formula; symmetry; case; method; remark; result
hydroxylated (010) surface of β-Ga2O3 with terminal and bridging OH densities of 5.8 and 5.8 nm⁻², respectively; -; reaction O-H* + SnMe(NMe2)3 → O-SnMe(NMe2)2* + HNMe2 (first ligand exchange), surface supercell of 1.37 nm²; r2SCAN+rVV10; "this method missed its lab check on barriers; a barrierless path may exist; the path ends above the lowest product, and the step's own rise may be far lower"; overall barrier (largest rise from any state to a later one, desorption included) 1.12 eV
Zn interstitial in a-La2O3; -; ground-state site in each structural model, averaged over models; PBEsol on r2SCAN geometries; "not checked against measurements; a learned potential made the glass; charge or spin leaves the guest in some cells"; transition level above valence band (+2/0) 2.40 eV
amorphous mixed oxide of indium, gallium and zinc in the atomic proportions 3:1:2; -; "In atom (bonded to 6 O; 3.53 Å from the defect) at an O vacancy with one H 2.8 Å away (charge -1; as H on metal; the missing O was bonded to 1 In, 1 Ga and 2 Zn; the metals nearest to the vacant site are Ga at 1.5 Å, In at 1.8 Å, Zn at 2.7 Å, Zn at 2.9 Å and Zn at 3.0 Å)"; LAK on r2SCAN geometries; "such values missed their lab check, which had only other elements; a learned potential made the glass; it may ionize in a larger cell; metals trap two of the electrons, and in HSE06 such forms are almost never as stable as charge +1"; quadrupole coupling C_Q of ¹¹⁵In -180 MHz
reaction Al(EtCp)Cl* → AlCl* + (EtCp)* on Al-terminated Ni2Al3(10-11); -; -; harmonic transition-state theory on RPBE//rev-vdW-DF2; DFT didn't follow the whole path; "log10 of the forward rate constant in s⁻¹ (200 °C) 8.5; log10 of the forward rate constant in s⁻¹ (300 °C) 9.4; log10 of the forward rate constant in s⁻¹ (400 °C) 10.1; log10 of the backward rate constant in s⁻¹ (300 °C, per site at unit coverages) 1.5"
alpha-cristobalite SiO2 (101) surface carrying 4.9 × 10¹⁴ single silanols/cm²; -; "band of the bend of OH bonded to Si (mixed with the Si-O stretch of OH bonded to Si; bend of OH bonded to B; the highest in wavenumber of 3 such; 2 modes per cell) at the reacting site before the step B-O-H* + HfCl4 → B-O-HfCl3* + HCl (earlier: BCl3 binds at O-H and loses Cl as HCl, then H2O replaces the grafted group's Cl with OH, releasing HCl (twice)), simulation cell of 1.6 nm²"; DFT (PBEsol); such values missed their lab check in r2SCAN+rVV10; harmonic wavenumber (intensity-weighted mean) 986 cm-1
amorphous In-Zn-O with In:Zn = 1:5; -; "Zn atom (bonded to 5 O; 2.79 Å from the defect) at interstitial H (charge +1; as a hydroxyl; nearest metals Zn at 2.3 Å, Zn at 2.4 Å, Zn at 2.6 Å, Zn at 2.7 Å and Zn at 2.8 Å)"; r2SCAN meta-GGA; "such values missed their lab check; a learned potential made the glass; includes a lasting rearrangement of the glass"; "quadrupole coupling C_Q of ⁶⁷Zn 9.0 MHz; field-gradient asymmetry η 0.86"
Si(OH)F2-OSi(OH)3 + OH⁻ + N(CH3)4⁺ reaction (aqueous, Si-O cleavage, SiO2 cluster model); -; 3 extra explicit H2O, [preassociated etchant] = 1 M, associative mechanism; r2SCAN-D4/SMD//B3LYP-D4; "this method missed its lab check; the change with temperature is unreliable"; log10 of the Eyring rate per bond in s⁻¹ (80 °C, 1 mol/L of preassociated etchant) 3.2
β-Si3N4(0001) with NH2 and NH coverages of 6.0 and 6.0 nm⁻²; -; band of the antisymmetric Si-N stretch of NH bonded to two Si (one mode per cell) at the reacting site after the step N-H* + HfBr4 → N-HfBr3* + HBr, simulation cell of 1.5 nm²; rev-vdW-DF2; "not checked against measurements; the product may have lower forms"; infrared intensity (per cell, field normal to the surface) 4.9 km/mol
NH2/H-terminated Si(100)-(2×1) (one of each per dimer, all NH2 on the same side of the dimer row); -; band of the symmetric N-H stretch of NH2 bonded to Si (one mode per cell) at the reacting site after the step N-H* + SiMe3(NMe2) → N-SiMe3* + HNMe2, simulation cell of 1.2 nm²; r2SCAN+rVV10; "not checked against measurements; the product may have lower forms"; infrared intensity (per cell, field normal to the surface) 1.9 km/mol
AlNi; Pm-3m, no. 221; kink in the [1-11]-oriented step on the (110) surface, non-reconstructed vicinal (6 5 -2), kinks 8.3 Å apart, terraces 7.7 Å wide, Al-rich kink (ΔN_Al = +0.5 vs. crystal plus terraces); DFT (PBEsol); "not checked against measurements; not converged with the slab's thickness or the k-mesh; negative in at least one functional, perhaps from numerical error or the kinks' interaction; depends on the convention for the step's length, here its perpendicular projection"; kink formation energy (chemical potentials midway between the pure elements' limits) -13 meV
amorphous In-Zn-O with In:Zn = 1:1; -; "In atom (bonded to 5 O; 2.95 Å from the defect) at an O vacancy with one H 2.3 Å away (charge -1; as H on metal; the missing O was bonded to 1 In and 3 Zn; the metals nearest to the vacant site are In at 1.9 Å, Zn at 2.0 Å, Zn at 2.2 Å, Zn at 2.2 Å and In at 3.0 Å)"; HSE06 on r2SCAN geometries; "such values missed their lab check, which had only other elements; a learned potential made the glass; it may ionize in a larger cell; metals trap two of the electrons, and in HSE06 such forms are almost never as stable as charge +1"; quadrupole coupling C_Q of ¹¹⁵In 287 MHz
amorphous In-Ga-O with In:Ga = 2:1; -; "Ga atom (bonded to 4 O; to 5 O without the defect; 2.33 Å from the defect) at an O vacancy (charge +2; the missing O was bonded to 2 In and 2 Ga; nearest metals Ga at 2.3 Å, Ga at 2.3 Å, In at 2.4 Å, In at 2.4 Å and In at 3.6 Å)"; r2SCAN meta-GGA; "such values missed their lab check; a learned potential made the glass"; "quadrupole coupling C_Q of ⁷¹Ga 19.5 MHz; field-gradient asymmetry η 0.29"
phosphorus in-diffusion at Mo(111); -; 1.9 P/nm², surface → subsurface (2.15–4.3 Å), most stable sites; BEEF-vdW on rescaled rev-vdW-DF2 geometries; "not checked against measurements; run without spin, though it may be magnetic; the saddle leads to a state with a displaced host atom"; overall barrier (without zero-point energy) 5.62 eV
AsH3 adsorbed on fluorinated bixbyite In2O3(111), with 3.4 bridging F per nm²; -; coverage 0.56 per nm², reacted: split into AsH2 (on O) and H (on O), 1 As-H bond opened; RPBE-D3//r2SCAN+rVV10; "not checked against measurements; electrons probably enter the slab's conduction band, so it's sensitive to the cell and method; other products may be lower"; reactive adsorption energy from the gas (negative if exothermic) -0.77 eV
MFM capacitor at 0 V (ferroelectric: tetragonal P4mm BaTiO3 (001), both electrodes: Pt (001)); -; 17 cation planes thick, ending in TiO2, fcc Pt strained to fit the film, abrupt single-domain model, with Hf in place of all the outermost cations at its top interface, polarized toward the top interface, at the interface that the polarization points toward; r2SCAN+rVV10; not checked against measurements; "distance from the film's outermost cations to the electrode's first plane 2.16 Å; buckling of the electrode's first plane 0.00 Å; Bader charge of the nearer half of the electrode -1.99 e/nm²; mean Bader charge of the film's outermost O -1.24 e; greatest height of the film's O beyond its outermost cations -0.34 Å"
one Cu atom on unsupported 1T-PtSe2 monolayer with one missing Pt atom; -; -; rev-vdW-DF2 on r2SCAN+rVV10 geometries; "not checked against measurements; may not be converged; a trap on the path costs more to leave; from below, a trap on the path costs more to leave; leaving the opening costs more"; barrier to pass through the sheet from where it lands (from below) 1.04 eV
amorphous In-Ga-O with In:Ga = 1:2; -; "O atom (neighbours Ga at 2.02 Å (which has 5 O), In at 2.07 Å (5 O), In at 2.11 Å (5 O), Ga at 2.20 Å (5 O); 2.73 Å from the defect) at an O vacancy (charge 0; the missing O was bonded to 2 In and 2 Ga; nearest metals Ga at 1.5 Å, In at 1.9 Å, In at 2.3 Å, Ga at 2.5 Å and Ga at 3.4 Å)"; r2SCAN with half a core hole; "such values missed their lab check; a learned potential made the glass"; "shift of the onset of the O K-edge absorption (relative to the same atom without the defect) -0.23 eV; shift of the centroid of the O K-edge absorption (relative to the same atom without the defect) -0.20 eV"
rutile SnO2; -; diffusion of the Ge_{Sn}-V_{Sn} complex, path: the lowest for long-range travel, charge -4; HSE06 hybrid DFT; "depends on the cell's size; a rival form or path lies close; not checked against measurements"; "lowest principal value of the saddle's elastic dipole less the ground state's orientation average (positive if it expands the crystal) 4.0 eV; middle principal value of the saddle's elastic dipole less the ground state's orientation average (positive if it expands the crystal) 15.9 eV; highest principal value of the saddle's elastic dipole less the ground state's orientation average (positive if it expands the crystal) 21.8 eV"
monoclinic HfO2; -; oxygen-site vacancy next to strontium on the hafnium site, at the O site with 3 Hf neighbors (average distance 2.08 Å), spin moment 1 μB in the +1 charge state and 0 μB in the 0 charge state; HSE06 hybrid DFT; "one charge is never the lowest (negative U); the host also self-traps holes; such energies were too low in their lab check"; vertical photoionization energy (hole release from charge +1) 1.89 eV
amorphous Ga-Zn-O with Ga:Zn = 1:2; -; "O atom (bonded to 1 Ga and 3 Zn; 2.36 Å from the defect) at an O vacancy holding one H (charge -1; as H on metal; the missing O was bonded to 1 Ga and 2 Zn; nearest metals Zn at 1.5 Å, Ga at 1.6 Å, Zn at 1.9 Å, Ga at 3.2 Å and Zn at 3.2 Å)"; r2SCAN meta-GGA; "such values missed their lab check; a learned potential made the glass; metals trap two of the electrons, and in HSE06 such forms are almost never as stable as charge +1"; "quadrupole coupling C_Q of ¹⁷O -3.58 MHz; field-gradient asymmetry η 0.77"
amorphous mixed oxide of indium, gallium and zinc in the atomic proportions 1:2:1; -; "O atom (bonded to 1 In, 1 Ga and 2 Zn; 3.74 Å from the defect) at an O vacancy (charge 0; the missing O was bonded to 1 In and 2 Zn; nearest metals Zn at 1.6 Å, In at 1.6 Å, Zn at 1.9 Å, Ga at 3.4 Å and Ga at 3.6 Å)"; LAK on r2SCAN geometries; "such values missed their lab check; a learned potential made the glass"; quadrupole coupling C_Q of ¹⁷O 1.01 MHz
Si0.5Ge0.5(100) 2×1 with a single Cl bonded to each dimer atom; -; "etch step Cl(g) → Cl (on the site's own Si), with the surface's Ge-Si parted (the first reaction of Cl• near the Si-Si back bond of (*Ge)(*Si)SiCl2; once the site has reacted with 1 Cl2), cell area 1.22 nm²"; r2SCAN+rVV10; "includes the strain of a crowded layer; one random arrangement of the alloy; the etchant has already bound at the start; the saddle may be that of another motion; without the halogen atom's spin-orbit coupling"; zero-point correction to the transition-state energy (relative to the separated reactants) 0.01 eV
*RuH2(PF3) → *RuH(PF3) + *H on the Al/Ru-terminated RuAl(110) facet; -; -; r2SCAN+rVV10//rev-vdW-DF2; "the same calculation in rev-vdW-DF2 missed its lab check; a ligand is bound by another atom than usual; the energy of spin polarization is rev-vdW-DF2's; the slab's lower magnetic state isn't used"; activation barrier from the adsorbed reactant 0.13 eV
wurtzite AlN; -; magnesium on the aluminum site next to hafnium on the aluminum site, ground-state configuration in each charge state; DD-r2SCAN; not checked against measurements; "relaxation volume (charge -1, Fermi level at the valence band top) 14.1 Å³; relaxation volume (charge -1, Fermi level at the conduction band bottom) 7.1 Å³; slope of the formation energy with tensile biaxial strain in the (001) plane (charge -1, Fermi level at the valence band top) -450 meV/%; slope of the formation energy with tensile strain under uniaxial stress along [100] (charge -1, Fermi level at the valence band top, minimum over orientations) -162 meV/%; slope of the formation energy with tensile strain under uniaxial stress along [100] (charge -1, Fermi level at the valence band top, maximum over orientations) -157 meV/%"